Nb(CH3)3Cl2* → Nb(CH3)2Cl2* + CH3* on Cl-precovered, Si-terminated NbSi2(10-12) (7.8 Cl/nm²), in-plane cell area 1.53 nm² by harmonic transition-state theory on optB88-vdW//rev-vdW-DF2 (remark: the same calculation in rev-vdW-DF2 missed its lab check on clean surfaces' barriers; the layer has a lower arrangement that the search missed; the surface itself rearranges; any barrier to entering the layer is left out; DFT didn't follow the whole path; may be too fast, as any rise to the separated fragments isn't counted) -> log10 γ (reaction probability per gas-phase collision with the surface, no blocking by the layer, 300 °C) -5.9
otherwise H-passivated (11-20) surface of 4H-SiC, band of the Si-H stretch of SiH bonded to three C (the lower in wavenumber of 2 such; one mode per cell) beside the reacting site before the step SiH4(g) → SiH3* + H* (at two bonded surface atoms (bare Si and bare C)), in-plane cell area of 1.1 nm² by rev-vdW-DF2 (remark: not checked against measurements) -> integrated IR absorption intensity per cell, polarised along the surface normal 26 km/mol